| compound | space group | system | theory | largest single-site spin moment (m_max) [μB] |
|---|---|---|---|---|
| BiAgCuF8 | Cm, #8 | -2.25% uniaxial strain along [100] | v2-sregTM | 0.746 |
| CsKUBr6 | F-43m | - | HSE03 | 1.946 |
| RuFeLaBaO6 | P-421m, #113 | - | HSE06 hybrid DFT | 4.200 |
| SnFeAg2S4 | Fmm2, #42 | +1% biaxial strain in the (001) plane | HSEsol | 3.426 |